* I + Hg system (two neutral atoms in free space), classical trajectories on the repulsive branch of the lowest potential curve found, at the stated c.m. energy: scalar-relativistic PBE0 (remark: not checked against measurements) transport cross-section σ$_{tr}$ at E = 100 eV 5.96 Å², transport cross-section σ$_{tr}$ at E = 300 eV 3.95 Å², transport cross-section σ$_{tr}$ at E = 1000 eV 2.31 Å², transport cross-section σ$_{tr}$ at E = 3000 eV 1.29 Å²
* an isolated pair of neutral Mg and Cd atoms, lowest electronic state found, classical scattering by the repulsive part of the potential, by centre-of-mass energy: scalar-relativistic MP2 (remark: not checked against measurements) transport cross-section σ$_{tr}$ at E = 100 eV 3.70 Å², transport cross-section σ$_{tr}$ at E = 300 eV 2.22 Å², transport cross-section σ$_{tr}$ at E = 1000 eV 1.09 Å², transport cross-section σ$_{tr}$ at E = 3000 eV 0.518 Å²
* Ga + Cs system (two neutral atoms in free space), classical trajectories on the repulsive branch of the lowest potential curve found, at the stated c.m. energy: scalar-relativistic MP2 (remark: not checked against measurements) transport cross-section σ$_{tr}$ at E = 100 eV 4.95 Å², transport cross-section σ$_{tr}$ at E = 300 eV 3.03 Å², transport cross-section σ$_{tr}$ at E = 1000 eV 1.68 Å², transport cross-section σ$_{tr}$ at E = 3000 eV 0.880 Å²
* B + Mn system (two neutral atoms in free space), classical trajectories on the repulsive branch of the lowest potential curve found, at the stated c.m. energy: scalar-relativistic r2SCAN (remark: not checked against measurements) transport cross-section σ$_{tr}$ at E = 100 eV 1.76 Å², transport cross-section σ$_{tr}$ at E = 300 eV 0.993 Å², transport cross-section σ$_{tr}$ at E = 1000 eV 0.428 Å², transport cross-section σ$_{tr}$ at E = 3000 eV 0.171 Å²
* B + Sn system (two neutral atoms in free space), classical trajectories on the repulsive branch of the lowest potential curve found, at the stated c.m. energy: scalar-relativistic MP2 (remark: not checked against measurements) transport cross-section σ$_{tr}$ at E = 100 eV 2.62 Å², transport cross-section σ$_{tr}$ at E = 300 eV 1.47 Å², transport cross-section σ$_{tr}$ at E = 1000 eV 0.684 Å², transport cross-section σ$_{tr}$ at E = 3000 eV 0.289 Å²
* Sc + Ta system (two neutral atoms in free space), classical trajectories on the repulsive branch of the lowest potential curve found, at the stated c.m. energy: scalar-relativistic ωB97M-V (remark: not checked against measurements) transport cross-section σ$_{tr}$ at E = 100 eV 4.12 Å², transport cross-section σ$_{tr}$ at E = 300 eV 2.61 Å², transport cross-section σ$_{tr}$ at E = 1000 eV 1.46 Å², transport cross-section σ$_{tr}$ at E = 3000 eV 0.770 Å²
* S + Ca system (two neutral atoms in free space), classical trajectories on the repulsive branch of the lowest potential curve found, at the stated c.m. energy: scalar-relativistic r2SCAN (remark: not checked against measurements) transport cross-section σ$_{tr}$ at E = 100 eV 3.37 Å², transport cross-section σ$_{tr}$ at E = 300 eV 1.96 Å², transport cross-section σ$_{tr}$ at E = 1000 eV 0.865 Å², transport cross-section σ$_{tr}$ at E = 3000 eV 0.376 Å²
* B + Mg system (two neutral atoms in free space), classical trajectories on the repulsive branch of the lowest potential curve found, at the stated c.m. energy: scalar-relativistic LDA (remark: not checked against measurements) transport cross-section σ$_{tr}$ at E = 100 eV 1.57 Å², transport cross-section σ$_{tr}$ at E = 300 eV 0.764 Å², transport cross-section σ$_{tr}$ at E = 1000 eV 0.295 Å², transport cross-section σ$_{tr}$ at E = 3000 eV 0.0961 Å²